DFT results

We ran HSE06+BSE on tetragonal SrHfO3 in I4/mcm (+3% biaxial strain in the (001) plane) and found that its binding energy of the lowest direct exciton is 0.549 eV and its refractive index at 589 nm with excitons is 2.125. When PbCl4 (tetrachloroplumbane) in C2/c (at a pressure of 4.5 GPa) is calculated with G0W0+BSE, the binding energy of the lowest direct exciton is 0.508 eV, the energy of the lowest bright exciton is 2.941 eV and the refractive index at 589 nm with excitons is 2.242. We ran HSE06+BSE on LaZrNO2 in I212121 (remark: doubtful) and found that its binding energy of the lowest direct exciton is 0.336 eV, its energy of the lowest bright exciton is 3.175 eV and its refractive index at 589 nm with excitons is 2.546. We ran HSE06+BSE on CsC2O2 in C2/m and found that its binding energy of the lowest direct exciton is 2.931 eV. We ran G0W0+BSE on LiYS2 in I-42d and found that its binding energy of the lowest direct exciton is 0.595 eV, its energy of the lowest bright exciton is 4.336 eV and its refractive index at 589 nm with excitons is 2.114. When BaSeO4 (barium selenate) in I41/amd (lattice fixed to that of SrSeO4) is calculated with G0W0+BSE, the binding energy of the lowest direct exciton is 1.852 eV and the refractive index at 589 nm with excitons is 1.717. We ran HSE06+BSE on GeF4 in I-43m (at 2 GPa) and found that its binding energy of the lowest direct exciton is 3.071 eV, its energy of the lowest bright exciton is 5.792 eV and its refractive index at 589 nm with excitons is 1.464. We ran HSE06+BSE on alpha-cristobalite SiO2 in P41212 and found that its binding energy of the lowest direct exciton is 1.325 eV and its refractive index at 589 nm with excitons is 1.547. Experimentally, it has a refractive index of 1.49 (cristobalite, at 589 nm, average index). Experimentally, SiO2 (α-quartz, P3121) has an exciton binding energy of 0.6 eV (single crystal, approximate, absorption edge minus first exciton peak).